Calculated properties

With rev-vdW-DF2, we obtain for an ordered monolayer of the phosphonic acid C11H25O4P (R-PO(OH)2 → RPO3H* + H*, R = 11-hydroxyundecyl, H* on a surface anion) on bare monoclinic ZrO2(-111) (4.51 molecules per nm², 2 per cell) (remark: a proton has passed between the heads, so the equation gives their average form) a number of gauche bonds in the tails of 0 per cell, a mean number of bonds to the surface of 1.5 per molecule and a mean bond length from the molecule's O to the surface's Zr of 2.19 Å.

Calculations on an ordered monolayer of the carboxylic acid C12H24O2 (R-COOH → RCOO* + ½ H2, R = undecyl) on clean NiAl(110) surface (4.33 molecules per nm², 1 per cell) with rev-vdW-DF2 yield a number of gauche bonds in the tails of 0 per cell, a mean number of bonds to the surface of 2 per molecule and a mean bond length from the molecule's O to the surface's Al of 1.90 Å.

Calculations on an ordered monolayer of the alcohol C8H18O (R-OH → RO* + ½ H2, R = octyl) on bare TiN(100) (3.2 molecules per nm², 2 per cell) with rev-vdW-DF2 yield a number of gauche bonds in the tails of 0 per cell, a mean number of bonds to the surface of 1 per molecule and a mean bond length from the molecule's O to the surface's Ti of 1.87 Å.

Calculations on an ordered monolayer of the alcohol C10H5F17O (R-OH → RO* + ½ H2, R = 1H,1H,2H,2H-perfluorodecyl) on bare Al(111) (2.42 molecules per nm², 1 per cell) with rev-vdW-DF2 yield a number of gauche bonds in the tails of 0 per cell, a mean number of bonds to the surface of 2 per molecule and a mean bond length from the molecule's O to the surface's Al of 1.95 Å.

With rev-vdW-DF2, we obtain for an ordered monolayer of the aminosilane C15H33NSi (O-H* + R-SiMe2(NMe2) → O-SiMe2R* + HNMe2, R = undec-10-enyl) on 4H-polytype SiC(0001) with every topmost Si atom bearing one OH (3.05 molecules per nm², 1 per cell) (remark: on the hexagonally stacked one of this polytype's two terraces; the reference surface relaxed to a lower form) a number of gauche bonds in the tails of 1 per cell, a mean number of bonds to the surface of 1 per molecule and a bond length from the molecule's Si to the surface's O of 1.69 Å.

Calculations on an ordered monolayer of the amine C18H39N (R-NH2 → RNH2*, R = octadecyl) on Ta(110) (clean surface) (5.21 molecules per nm², 2 per cell) with rev-vdW-DF2 yield a number of gauche bonds in the tails of 0 per cell, a mean number of bonds to the surface of 1 per molecule and a mean bond length from the molecule's N to the surface's Ta of 2.35 Å.

With rev-vdW-DF2, we obtain for an ordered monolayer of the alcohol C4H10O (R-OH → RO* + ½ H2, R = butyl) on Ni(111) (clean surface) (3.85 molecules per nm², 1 per cell) a number of gauche bonds in the tails of 0 per cell, a mean number of bonds to the surface of 3 per molecule and a mean bond length from the molecule's O to the surface's Ni of 1.96 Å.

Calculations on an ordered monolayer of the phosphonic acid C12H24F3O3P (R-PO(OH)2 → RPO3H* + ½ H2, R = 12,12,12-trifluorododecyl) on bare Ir(111) (3.14 molecules per nm², 1 per cell) with rev-vdW-DF2 yield a number of gauche bonds in the tails of 0 per cell, a mean number of bonds to the surface of 2 per molecule and a mean bond length from the molecule's O to the surface's Ir of 2.15 Å.

Calculations on an ordered monolayer of the carboxylic acid C19H38O2 (R-COOH → RCOO* + ½ H2, R = octadecyl) on bare ZrN(100) (3.18 molecules per nm², 1 per cell) with rev-vdW-DF2 yield a number of gauche bonds in the tails of 0 per cell, a mean number of bonds to the surface of 2 per molecule and a mean bond length from the molecule's O to the surface's Zr of 2.21 Å.

Calculations on an ordered monolayer of the thiol C4H10S (R-SH → RS* + H*, R = butyl, H* on a surface anion) on bare RuO2(110) (3.4 molecules per nm², 2 per cell) with rev-vdW-DF2 (remark: r2SCAN+rVV10's magnetism here may be an artefact; without spin, though the layer may be magnetic) yield a number of gauche bonds in the tails of 0 per cell, a mean number of bonds to the surface of 1 per molecule and a mean bond length from the molecule's S to the surface's Ru of 2.33 Å.

With rev-vdW-DF2, we obtain for an ordered monolayer of the sulfonic acid C8H18O3S (R-SO3H → RSO3* + H*, R = octyl, H* on a surface anion) on bare SnO2(110) in the rutile structure (3.11 molecules per nm², 2 per cell) (remark: sensitive to the slab's thickness) a number of gauche bonds in the tails of 0 per cell, a mean number of bonds to the surface of 1.5 per molecule and a mean bond length from the molecule's O to the surface's Sn of 2.15 Å.

Calculations on an ordered monolayer of the thiol C12H26S (R-SH → RS* + ½ H2, R = dodecyl) on Re(0001) (clean surface) (4.36 molecules per nm², 2 per cell) with rev-vdW-DF2 yield a number of gauche bonds in the tails of 0 per cell, a mean number of bonds to the surface of 2.5 per molecule and a mean bond length from the molecule's S to the surface's Re of 2.50 Å.

Calculations on an ordered monolayer of the carboxylic acid C11H5F17O2 (R-COOH → RCOO* + ½ H2, R = 1H,1H,2H,2H-perfluorodecyl) on Pd(111) (clean surface) (2.54 molecules per nm², 1 per cell) with rev-vdW-DF2 (remark: r2SCAN+rVV10's magnetism here may be an artefact; without spin, though the layer may be magnetic) yield a number of gauche bonds in the tails of 1 per cell, a mean number of bonds to the surface of 2 per molecule and a mean bond length from the molecule's O to the surface's Pd of 2.10 Å.

Calculations on an ordered monolayer of the carboxylic acid C11H5F17O2 (R-COOH → RCOO* + ½ H2, R = 1H,1H,2H,2H-perfluorodecyl) on Pt(111) (clean surface) (3 molecules per nm², 1 per cell) with rev-vdW-DF2 yield a number of gauche bonds in the tails of 0 per cell, a mean number of bonds to the surface of 2 per molecule and a mean bond length from the molecule's O to the surface's Pt of 2.10 Å.

Calculations on an ordered monolayer of the amine C10H6F17N (R-NH2 → RNH2*, R = 1H,1H,2H,2H-perfluorodecyl) on bare θ-TaN(0001), ending in Ta (2.69 molecules per nm², 1 per cell) with rev-vdW-DF2 yield a number of gauche bonds in the tails of 0 per cell, a mean number of bonds to the surface of 1 per molecule and a bond length from the molecule's N to the surface's Ta of 2.34 Å.

With rev-vdW-DF2, we obtain for an ordered monolayer of the sulfonic acid C8H18O3S (R-SO3H → RSO3* + H*, R = octyl, H* on a surface anion) on bare tetragonal SrTiO3(001), TiO2-ended (3.3 molecules per nm², 1 per cell) a number of gauche bonds in the tails of 0 per cell, a mean number of bonds to the surface of 2 per molecule and a mean bond length from the molecule's O to the surface's Ti of 2.09 Å.